Calculated properties

9R-MnBaO₃
functional: DFT (r2SCAN)
net spin moment: 0.00 μB/atom

PbAuPr (101̄2) surface (No. 194)
functional: DFT (r2SCAN)
surface energy: 0.64 J m⁻²

Cu2ZnSiSe2S2 (C2), (100) surface
functional: HSE06, as a correction to r2SCAN+rVV10
ionization potential from the HSE06 hybrid functional: 5.25 eV
hybrid-functional (HSE06) electron affinity at the most stable facet: 3.15 eV

Li₃BS₃ (No. 62), Agᵢ defect
functional: r2SCAN+rVV10
interstitial silver binding energy: -2.44 eV
lattice volume expansion due to a single silver interstitial: 5.1 Å3
change in total magnetization of the cell upon insertion of one Ag atom: 1 μ_B

HfVO4 (C2/m)
functional: DFT (r2SCAN)
volume per atom: 13.0 Å³/atom

CaY5Ag6 (Cmmm), (100) surface
functional: DFT (r2SCAN)
surface energy: 1.00 J m⁻²

Ti₃GaN₂ (101̄0) surface (No. 194), slab: large
functional: DFT (r2SCAN)
r2SCAN-calculated hydrogen adsorption energy ΔE_H: -0.59 eV
OH adsorption energy (r2SCAN): -1.754 eV
E_ads(H) − E_ads(OH) (r²SCAN): 1.16 eV

AgPdTb₂ (No. 225)
functional: DFT (r2SCAN)
volume per atom: 22.5 Å³/atom

Hg₁₆Mg₈CSe₁₆S₈ (No. 1), spin-paired calculation
functional: r2SCAN+rVV10
volume per atom: 26.0 Å³/atom

FeZrP (No. 62)
functional: r2SCAN+rVV10
E_f: -1.04 eV per atom

SrCu2GeS4 (P3221)
functional: the study of doping limits (r2SCAN, against HSE06's band edges)
n-type dopability limit below the conduction-band minimum (CBM): 1.12 eV
lowest Fermi level attainable by p-type doping, referenced to the VBM: -0.22 eV
min(n-type doping limit below CBM, p-type doping limit above VBM): -0.22 eV

WZn₃O₆ (No. 146)
functional: DFT (r2SCAN)
remark: with most of the surface rearranged
degree of elongation of the equilibrium particle shape: 1

Co₂Fe₅ (112̄0) surface (No. 166)
functional: DFT (r2SCAN)
non-dissociative NH₃ adsorption energy with the r2SCAN functional: -0.82 eV

Mg2Cd3TeS4 (I-4m2), Tl on Cd's site
functional: r2SCAN+rVV10, against HSE06's band edges
depth of the donor charge transition level from the CBM: 0.94 eV
ionisation energy of the defect's deepest level with respect to the closer band edge: 0.83 eV

SnBa₂Te₃ (No. 15), V_{Te}⁰ defect
functional: r2SCAN+rVV10
net magnetic moment of the vacancy supercell relative to the pristine supercell: 0.00 μ_B

BaCa2MgSi2O8 (P-3), (0001) surface
functional: DD-RSH-CAM, as a correction to r2SCAN
remark: about 1.7 eV less on a face of like energy
IP (DD-RSH-CAM): 8.10 eV
EA (DD-RSH-CAM): -0.70 eV